- (001) CrB-type calcium monosilicide surface, film thickness 7.7 Å: LDA (remark: doubtful: it includes the strain energy of another functional's geometry) surface energy σ 1.06 J/m^2
- (100) tetragonal lithium zinc thiophosphate surface (I4̄, no. 82), film thickness 5.7 Å: PET-OMat-S (machine-learned potential) surface energy σ 0.22 J/m^2
- Cd4ZnS2Se3 (Imm2), (100) surface, 6.2 Å film: GGA-PBEsol surface energy σ 0.41 J/m^2
- (100) orthorhombic WVO₄ surface (Cmmm, no. 65), film thickness 13.3 Å: PET-OMat-S (machine-learned potential) surface energy σ 1.68 J/m^2